Simulation summary

## NH2* → NH* + H* on the Al-terminated D0₂₃ ZrAl3(110) surface
harmonic transition-state theory on r2SCAN+rVV10//rev-vdW-DF2 results
remark: the same calculation in rev-vdW-DF2 missed its lab check on barriers
log10 of the rate constant of the forward reaction in s⁻¹ at 200 °C: -0.9
log10 of the rate constant of the forward reaction in s⁻¹ at 300 °C: 1.5
log10 of the rate constant of the forward reaction in s⁻¹ at 400 °C: 3.3
base-10 logarithm of the per-site reverse rate constant in s⁻¹ at 300 °C and unit coverages: 2.3

## cerium-doped ZrO2 in the polar Pca2_1 phase, Ce on 12.5% of cation sites, (111) film at 0% biaxial strain, one quasi-random Zr28Ce4O64 cell, uniform polarization reversal with the polar and spacer layers swapping roles
r2SCAN+rVV10 results
mean displacement of the anion sublattice relative to the cation sublattice: 0.527 Å
path-averaged Z* per anion: -1.96 e

## amorphous In2O3 (a-In2O3), O atom (bonded to 4 In; 3.12 Å from the defect) at an O vacancy holding one H (charge +1; as H on metal; the missing O was bonded to 4 In; nearest metals In at 2.0 Å, In at 2.3 Å, In at 2.4 Å, In at 2.8 Å and In at 4.0 Å)
r2SCAN results
remark: such values missed their lab check; a learned potential made the glass
oxygen-17 quadrupolar coupling C_Q: 3.28 MHz
asymmetry parameter η of the electric field gradient tensor: 0.38

## Al(CH3)3 adsorbed on Al-terminated γ-TiAl(110) precovered with 17.5 Al per nm², 1.37 nm² cell
r2SCAN+rVV10//rev-vdW-DF2 results
remark: the same calculation in rev-vdW-DF2 missed its lab check on clean surfaces; an adsorbed state may be short-lived; the slab's lower magnetic state isn't used
energy of adsorption (negative = exothermic): -0.98 eV
ΔΔE_ads vs. clean surface (positive = weaker binding): 0.22 eV

## near-interface V_Si at SiO2/4H-SiC(1-100), 3.7 Å into the 4H-SiC from interface 1, at a site bonded to 4 C, Fermi level at the VBM of 4H-SiC, against Si
HISS results
remark: one site in one model; the defect moves or rebonds away from this site; not checked against measurements
ΔHf (q = +2): 4.28 eV
ΔHf (q = +1): 5.64 eV
ΔHf (q = 0): 7.92 eV

## non-crystalline TiSi2O6, one CO molecule, at one cell's bottleneck, in a ring of 3 Ti, 4 Si and 7 O atoms, centred 1.93 Å from the nearest atom of the undisturbed glass, closest contact C to O 2.40 Å
PBE0-D3(BJ) on r2SCAN+rVV10 geometries results
remark: not checked against measurements; a learned potential made the glass
energy barrier for permeation from the gas phase to the highest saddle point on the most favourable path through the glass: 0.80 eV
migration barrier from the lowest-energy site to the highest saddle point on the most favorable path through the glass: 1.04 eV

## α-aluminum(III) oxide, (N_O + Zr_Al) complex, charge +1, spin 1/2, about C1 symmetry, nucleus: O with 4 Al at 1.87 to 2.00 Å, 2.73 Å from the atom with the most spin
r2SCAN on HSE06 geometries results
remark: in a test radical the isotropic part was over 25% off the all-electron value
¹⁷O Fermi contact term: -5.22 MHz
anisotropic part b of the ¹⁷O hyperfine interaction (A∥ = a_iso + 2b): -3.97 MHz

## Si on Hf's site near the interface of monoclinic HfO2(001) on amorphous SiO2, 3.9 Å into the monoclinic HfO2 from interface 1, at a site bonded to 7 O, Fermi level at the VBM of monoclinic HfO2, against Si and hcp Hf
r2SCAN results
remark: one site in one model; includes a wider rearrangement of the stack; not checked against measurements
ΔHf (q = +2): 2.67 eV
ΔHf (q = +1): 3.44 eV